ordered Ba0.5Ca0.5Ga in Cmcm, #63 was studied in r²SCAN, where its ε_2^inter(0.5 eV) equals 48, its ε_2^inter(0.75 eV) equals 27, its ε_2^inter(1 eV) equals 18, its ε_2^inter(1.25 eV) equals 12, its ε_2^inter(1.5 eV) equals 12 and its ε_2^inter(2 eV) equals 20. Within r²SCAN, Pd3Bi in Pmmn, #59 is found to have an ε_2^inter(0.5 eV) of 58, an ε_2^inter(0.75 eV) of 51, an ε_2^inter(1 eV) of 46, an ε_2^inter(1.25 eV) of 35, an ε_2^inter(1.5 eV) of 23 and an ε_2^inter(2 eV) of 21. Within r²SCAN, Ca2Au4Zn3Sn in P-4m2, #115 is found to have an ε_2^inter(0.5 eV) of 95, an ε_2^inter(0.75 eV) of 63, an ε_2^inter(1 eV) of 49, an ε_2^inter(1.25 eV) of 38, an ε_2^inter(1.5 eV) of 27 and an ε_2^inter(2 eV) of 16. Y8CP3Se3 in R-3m, #166 was studied in r²SCAN, where its ε_2^inter(0.5 eV) equals 29, its ε_2^inter(0.75 eV) equals 9.0, its ε_2^inter(1 eV) equals 4.0, its ε_2^inter(1.25 eV) equals 5.0, its ε_2^inter(1.5 eV) equals 4.8 and its ε_2^inter(2 eV) equals 3.4.